First-principles data

Within r2SCAN, Li6SrCa6 (Immm) is found to have a mean atomic volume of 34.4 A^3/atom.
BeCdZn2P4 (P21) was studied in r2SCAN, where its bulk modulus B0 equals 74 GPa.
Within r2SCAN, cubic LiTi6N8 (No. 225) is found to have a photon-energy span of the optically clear window above the lowest-lying plasmon mode of 0.00 eV, a hyperbolic window width ΔE of 0.00 eV, a C* of 11, a CIE 1976 lightness (L*) of 74, a colour coordinate a* of -11 and a b* (yellowness/blueness) of 3.
Within r2SCAN, hexagonal TaTcSi (No. 189) is found to have a resistivity ρ at 300 K of 132.9 μΩ·cm.
tetragonal Na2Li2NbO4 (No. 139) was studied in r2SCAN, where its computed E_gap equals 0.00 eV.
Within HSE06, on the structure from r²SCAN+rVV10, rhombohedral CuCrS2 (No. 160) is found to have an optical dielectric constant ε∞ calculated with HSE06 of 9.23.
orthorhombic Cs2MnO3 (No. 64) was studied in r²SCAN+U, where its computed smallest valence-to-conduction band separation at the same k-point equals 0.91 eV and its computed E_gap with SO coupling equals 0.85 eV.
rhombohedral Ca4DyO5 (No. 166) was studied in r2SCAN, where its polarised reflectance contrast ΔR at 633 nm equals 0 points, its mean interband contribution to Im ε between 800 and 2500 nm equals 3.4, its ⟨σ_abs⟩/V over the 700–1350 nm band for a small sphere in H₂O equals 35.9 μm² per μm³ and its ⟨σ_abs⟩/V over the 400–700 nm band for a small sphere in H₂O equals 10.4 μm² per μm³.